At the HSE06 level, LiAgLu2Te4 (space group R3m) shows a calculated smallest valence-to-conduction band separation at the same k-point of 2.47 eV, a density of 6.83 g cm⁻³ and a decomposition energy ΔEd (compound minus competing phases) of -14 meV/atom.
At the HSE06 level, Mg4Mn2As2Te3 (space group I-4m2) shows a calculated smallest valence-to-conduction band separation at the same k-point of 1.91 eV.